DFT results

Q: What does r²SCAN give for Y$_{2}$Mo$_{2}$Si$_{2}$C [C2/m, #12]?
A: The mean Bader atomic volume of yttrium is 15.1 Å^3, the mean Bader atomic volume of molybdenum is 17.6 Å^3, the mean Bader atomic volume of silicon is 21.5 Å^3 and the mean Bader atomic volume of carbon is 14.5 Å^3.

Q: What does r²SCAN give for Sr$_{3}$AuGe$_{3}$ [C2/m, #12]?
A: The mean Bader atomic volume of strontium is 20.6 Å^3, the mean Bader atomic volume of gold is 30.9 Å^3 and the mean Bader atomic volume of germanium is 32.5 Å^3.

Task: estimate the r²SCAN+U result for Sc3TiO6 [P-1].
Answer: mean Bader atomic volume of scandium 8.7 Å^3, mean Bader atomic volume of titanium 8.1 Å^3 and mean Bader atomic volume of oxygen 13.8 Å^3

Task: estimate the r²SCAN result for Hf$_{5}$Ru$_{4}$Ir [P4/mmm, #123].
Answer: mean Bader atomic volume of hafnium 12.7 Å^3, mean Bader atomic volume of ruthenium 20.9 Å^3 and mean Bader atomic volume of iridium 22.3 Å^3

Q: What does r²SCAN give for smithite (AgAsS$_{2}$)?
A: The mean Bader atomic volume of silver is 20.6 Å^3, the mean Bader atomic volume of arsenic is 18.7 Å^3 and the mean Bader atomic volume of sulfur is 23.3 Å^3.

Q: What does r²SCAN give for AgHfVO$_{5}$ [C2/c, #15]?
A: The mean Bader atomic volume of silver is 20.3 Å^3, the mean Bader atomic volume of hafnium is 10.0 Å^3, the mean Bader atomic volume of vanadium is 7.5 Å^3 and the mean Bader atomic volume of oxygen is 15.2 Å^3.

Q: What does r²SCAN+rVV10 give for La$_{2}$Mg$_{2}$Sb$_{3}$ [C2/m, #12]?
A: The mean Bader atomic volume of lanthanum is 25.3 Å^3, the mean Bader atomic volume of magnesium is 7.4 Å^3 and the mean Bader atomic volume of antimony is 47.3 Å^3.

Task: estimate the r²SCAN result for EuPdSn [Pnma, #62].
Answer: mean Bader atomic volume of europium 20.5 Å^3, mean Bader atomic volume of palladium 24.8 Å^3 and mean Bader atomic volume of tin 25.8 Å^3

Q: What does r²SCAN+rVV10 give for C$_{12}$H$_{12}$Cl$_{2}$N$_{2}$O$_{3}$ [P$\bar{1}$, #2]?
A: The mean Bader atomic volume of carbon is 9.0 Å^3, the mean Bader atomic volume of hydrogen is 6.0 Å^3, the mean Bader atomic volume of oxygen is 15.6 Å^3, the mean Bader atomic volume of nitrogen is 11.4 Å^3 and the mean Bader atomic volume of chlorine is 30.5 Å^3.

Q: What does r²SCAN give for Zr$_{6}$FeAg$_{2}$ [P$\bar{6}$2m, #189]?
A: The mean Bader atomic volume of zirconium is 18.7 Å^3, the mean Bader atomic volume of iron is 20.0 Å^3 and the mean Bader atomic volume of silver is 25.8 Å^3.

Task: estimate the r²SCAN result for Mg2Co3Ni [R-3m].
Answer: mean Bader atomic volume of magnesium 5.6 Å^3, mean Bader atomic volume of cobalt 16.8 Å^3 and mean Bader atomic volume of nickel 17.6 Å^3

Q: What does r²SCAN+U give for CaCoF$_{6}$ [R$\bar{3}$, #148]?
A: The mean Bader atomic volume of calcium is 12.1 Å^3, the mean Bader atomic volume of cobalt is 6.1 Å^3 and the mean Bader atomic volume of fluorine is 14.4 Å^3.

Q: What does r²SCAN+rVV10 give for HgSnSe [Cmme, #67]?
A: The mean Bader atomic volume of mercury is 27.3 Å^3, the mean Bader atomic volume of tin is 23.2 Å^3 and the mean Bader atomic volume of selenium is 29.1 Å^3.

Task: estimate the r²SCAN+rVV10 result for SnAs4S7 [P21/m].
Answer: mean Bader atomic volume of tin 20.9 Å^3, mean Bader atomic volume of arsenic 18.3 Å^3 and mean Bader atomic volume of sulfur 25.0 Å^3

Q: What does r²SCAN give for NaCuHfTeSe$_{2}$ [Cmcm, #63]?
A: The mean Bader atomic volume of sodium is 10.2 Å^3, the mean Bader atomic volume of copper is 14.2 Å^3, the mean Bader atomic volume of hafnium is 13.8 Å^3, the mean Bader atomic volume of tellurium is 37.7 Å^3 and the mean Bader atomic volume of selenium is 33.9 Å^3.

Q: What does r²SCAN+rVV10 give for Ba2SrGeO [P4/mmm]?
A: The mean Bader atomic volume of barium is 28.1 Å^3, the mean Bader atomic volume of strontium is 21.4 Å^3, the mean Bader atomic volume of germanium is 51.3 Å^3 and the mean Bader atomic volume of oxygen is 15.5 Å^3.

Q: What does r²SCAN give for LiCl·H$_{2}$O [Cmcm, #63]?
A: The mean Bader atomic volume of lithium is 3.5 Å^3, the mean Bader atomic volume of oxygen is 17.0 Å^3, the mean Bader atomic volume of hydrogen is 2.0 Å^3 and the mean Bader atomic volume of chlorine is 30.8 Å^3.

Q: What does r²SCAN+rVV10 give for PCl$_{5}$ [C2/m, #12]?
A: The mean Bader atomic volume of phosphorus is 6.4 Å^3 and the mean Bader atomic volume of chlorine is 28.4 Å^3.

Q: What does r²SCAN give for Fe3Co4Pt [P4/mmm]?
A: The mean Bader atomic volume of iron is 10.7 Å^3, the mean Bader atomic volume of cobalt is 11.2 Å^3 and the mean Bader atomic volume of platinum is 18.1 Å^3.

Task: estimate the r²SCAN+rVV10 result for C9H11FN6O2 [P-1].
Answer: mean Bader atomic volume of carbon 7.6 Å^3, mean Bader atomic volume of hydrogen 4.5 Å^3, mean Bader atomic volume of oxygen 16.8 Å^3, mean Bader atomic volume of nitrogen 14.7 Å^3 and mean Bader atomic volume of fluorine 16.0 Å^3

Task: estimate the r²SCAN result for NaInMo$_{2}$O$_{8}$ [P$\bar{1}$, #2].
Answer: mean Bader atomic volume of sodium 9.1 Å^3, mean Bader atomic volume of indium 11.5 Å^3, mean Bader atomic volume of molybdenum 11.2 Å^3 and mean Bader atomic volume of oxygen 18.0 Å^3

Task: estimate the r²SCAN result for DyMnGa [P$\bar{6}$2m, #189].
Answer: mean Bader atomic volume of dysprosium 18.0 Å^3, mean Bader atomic volume of manganese 18.1 Å^3 and mean Bader atomic volume of gallium 25.0 Å^3

Task: estimate the r²SCAN result for Y$_{3}$Rh$_{2}$Sn$_{7}$ [Cmmm, #65].
Answer: mean Bader atomic volume of yttrium 17.9 Å^3, mean Bader atomic volume of rhodium 23.1 Å^3 and mean Bader atomic volume of tin 27.1 Å^3

Task: estimate the r²SCAN result for Ba$_{3}$LaZn$_{4}$ [P4/mmm, #123].
Answer: mean Bader atomic volume of barium 30.9 Å^3, mean Bader atomic volume of lanthanum 26.8 Å^3 and mean Bader atomic volume of zinc 33.6 Å^3